monoclinic HfO2, hydrogen–hydrogen complex (H_i–H_i), charge +1, spin 1/2, about C1 symmetry, nucleus: Hf with 7 O at 2.05 to 2.24 Å, 3.33 Å from the atom with the most spin | r2SCAN on HSE06 geometries (remark: this charge is never the stable one) | Voronoi atomic spin population ρ 0.035 electrons
surface step CCH2OH* + O* → CCHOH* + OH* on the (0001) face of ruthenium | rev-vdW-DF2 | r(C···H) of the scissile bond in the transition structure 1.45 angstrom | d_TS(H-O), forming bond 1.23 angstrom | modulus of the imaginary harmonic frequency of the transition structure on a rigid slab 1547 cm-1 | net Bader charge of the adsorbate at the transition state -1.03 e | zero-point vibrational energy correction to the forward reaction barrier -0.17 eV
amorphous Ga-Zn oxide (Ga:Zn = 1:5), O atom (bonded to 1 Ga and 3 Zn at 1.94 to 2.00 Å), defect-free, quenched sample 2 | DFT (r2SCAN) (remark: such values missed their lab check; a learned potential made the glass) | ¹⁷O C_Q -2.79 MHz | asymmetry parameter of the nuclear quadrupole interaction 0.55
crystalline Si(110) with a nitrided SiO2 overlayer, Si atom (bonded to 1 O at 1.64 Å and 3 Si at 2.33 to 2.36 Å; 1.1 Å into the Si from the interface) in a stack | r2SCAN ΔSCF on HSE06 geometries (remark: atoms' shifts narrowly missed their lab check; one small model of the interface; the frozen core made Si's shifts 12% too large in test molecules) | ΔE_B(Si 2p) referenced to the average line position inside the silicon 0.85 eV
perovskite-phase CaTiO3 with Sn occupying 3 of the Ti sites in 8 formula units, SQS, no configurational averaging, zero stress, space group: P1 | r2SCAN+rVV10 (remark: not checked against measurements) | effective coordination number (ECN) of tin 6 | maximum deviation of tin from its ideal crystallographic position 0.01 angstrom | mean Ti–X distance (X = bonded atom) 1.958 angstrom | smallest nearest-neighbor distance around Ti 1.881 angstrom | effective coordination number (ECN) of titanium 5.8 | maximum deviation of titanium from its ideal crystallographic position 0.09 angstrom
monolayer GeSe in the SnS structure, at +2% strain along the zigzag axis with the other axis held, in a form with no polar shift, on the polar form's lattice | HSE06 on r2SCAN+rVV10 geometries (remark: not checked against measurements) | energy difference ΔE relative to the polar phase 507.01 meV per 4-atom cell
cleavage of the Ge(OH)3–Cl bond in gas-phase GeCl(OH)3 | PBE0-D3(BJ)//ωB97X-D3(BJ) (remark: not checked against measurements) | bond dissociation energy (BDE) at 0 K 4.05 eV
gas-phase reaction ZnCl(OH) → Zn(OH) + Cl | a collision-limit estimate on CCSD(T)//PBE0-D3(BJ) (remark: not checked against measurements) | upper bound on log10(k∞/s⁻¹) at 200 °C -31.9 | upper bound on log10(k∞/s⁻¹) at 300 °C -23.4 | upper bound on log10(k∞/s⁻¹) at 400 °C -17.5
amorphous InGaZnO4, O atom (bonded to 1 In, 1 Ga and 1 Zn; 3.55 Å from the defect) at an O vacancy holding one H (charge -1; as H on metal; the missing O was bonded to 1 In, 1 Ga and 2 Zn; nearest metals Zn at 1.9 Å, Zn at 2.1 Å, In at 2.7 Å, Ga at 2.7 Å and Zn at 3.1 Å) | DFT (r2SCAN) (remark: not checked against measurements; a learned potential made the glass; metals trap two of the electrons, and in HSE06 such forms are almost never as stable as charge +1; without the cell's charged background, about 0.2 eV higher per unit of positive charge; with the core hole its sign may differ) | initial-state O 1s binding energy relative to the average for oxygen in the defect-free film -0.83 eV | change in the atom's initial-state O 1s binding energy on introducing the defect -0.14 eV
short-circuited CoAl/PbTiO3/CoAl (001) heterostructure with Co-terminated CoAl and with PbTiO3 in the tetragonal P4mm phase, PbO-terminated film of 17 cation planes, CoAl electrodes (CsCl structure) coherently strained to the film, sharp interfaces, monodomain | PBEsol on r2SCAN+rVV10 geometries (remark: the same calculation in HSE06 missed its lab check; sensitive to spin; carriers spilled into the film in r2SCAN+rVV10, so barriers and fields reflect a pinned band edge, not the interface) | Φ_n (P pointing away from the interface) 0.55 eV | electron barrier height for polarization directed toward the interface -0.18 eV | hole Schottky barrier height with polarization pointing away from the interface 1.12 eV | p-type SBH (polarization into the interface) 1.86 eV
subsurface carbon occupying an interstitial position in Si-terminated TaSi2(10-12), C coverage of 1.0 atoms/nm², most favorable site at most 2.15 Å beneath the surface | rev-vdW-DF2 | largest host-lattice atomic displacement u_max 0.92 angstrom | E_strain(host) 0.96 eV
4H-SiC, substitutional zinc on the carbon site, 4H, C(h) site, charge state +1, 3 unpaired electrons, free-carrier scattering neglected, defect concentration 1×10²⁰ cm⁻³, directionally averaged | r2SCAN + T-matrix and Boltzmann transport (remark: this method missed its lab check on dopants that give free carriers; leaves out scattering by the defect's spin or reorientation) | phonon thermal conductivity at 300 K with the defect's mass mismatch but unchanged force constants 215 W/(m·K)